Computed values

alpha-VSr2O4, (001) surface, film thickness 18.9 Å by DFT (PBEsol) => magnetic moment 0.1 μ_B/atom
trigonal Zn2Ca2S3Se (space group P3m1), (11-20) surface, film thickness 6.3 Å by DFT (LDA) => ionization potential 5.4 eV